Calculated properties

r²SCAN gives Ga on Zr's site next to interstitial F in monoclinic ZrO2 [P21/c] (charge 0, on the O site with 3 Zr at 2.05 to 2.16 Å) (remark: such values missed their lab check, which had only other elements) an initial-state Zr 3d binding-energy shift from the perfect crystal (one atom 2.1 Å from the defect's centre) of 0.41 eV, an initial-state Zr 3d binding-energy shift from the perfect crystal (one atom 2.2 Å from the defect's centre) of 0.42 eV, an initial-state Zr 3d binding-energy shift from the perfect crystal (one atom 4.0 Å from the defect's centre) of 0.11 eV and an initial-state Zr 3d binding-energy shift from the perfect crystal (one atom 4.6 Å from the defect's centre) of -0.24 eV.